(11-20) MgCdZn2Te4 surface (R3m), 4.4 Å thick film
functional: DFT (LDA)
electron affinity χ: 3.1 eV

TaPtSSe3 (P3m1), neutral Se-on-S antisite, 24-atom cell
functional: r²SCAN+D3(BJ)
density of electronic states g(E) within roughly 0.4 eV on either side of the Fermi level: 0.324 states/eV per atom

YCu2Ga2 (I4/mmm), neutral copper vacancy (VCu), 25-atom simulation cell
functional: DFT (r2SCAN)
density of electronic states g(E) within roughly 0.4 eV on either side of the Fermi level: 0.495 states/eV per atom

W3CoB3 (Cmcm), neutral boron interstitial (B_i), 42-atom simulation cell
functional: HISS
density of electronic states g(E) within roughly 0.4 eV on either side of the Fermi level: 0.248 states/eV per atom

Y5As3 (P-31m)
functional: r²SCAN+SOC
density of electronic states g(E) within roughly 0.4 eV on either side of the Fermi level: 0.669 states/eV per atom

Sc3FeRu2Si3 (Amm2)
functional: PET-OMat-S (machine-learned potential)
mean atomic volume: 15 Å3/atom

TlI-type TlBr, 2D sheet, 4-layer slab
functional: TM
electron affinity χ: 2.8 eV

BaCaIrGa (R3m)
functional: SCAN+rVV10
density of electronic states g(E) within roughly 0.4 eV on either side of the Fermi level: 0.777 states/eV per atom

(110) Ga3PAs2 surface (C2221), 15.9 Å thick film
functional: hybrid DFT (HSE06)
calculated min. direct gap: 1.711 eV

MnFeB2 (Amm2)
functional: hybrid DFT (HSE06)
density of electronic states g(E) within roughly 0.2 eV on either side of the Fermi level: 0.182 states/eV per atom
spin polarisation near the Fermi level: 0.31 %
largest atomic spin magnetic moment: 2.983 Bohr magnetons

SrV3O7 (Pmmn), chlorine atom occupying an oxygen lattice site (Cl_O) (2-fold site), doped with 7.14% chlorine
functional: hybrid DFT (HSE06)
calculated highest occupied to lowest unoccupied eigenvalue gap: 3.096 eV

sulphotsumoite (Bi3Te2S), silicon atom occupying a bismuth lattice site (SiBi) (next to 3 Bi), 1/18 substitution
functional: r²SCAN+D3(BJ)-ATM
remark: doubtful: the moment doesn't fit the electron count, so bands are partly filled on this k-mesh
net spin magnetization integrated over the cell: 0.556 Bohr magnetons
largest atomic spin magnetic moment: 0.098 Bohr magnetons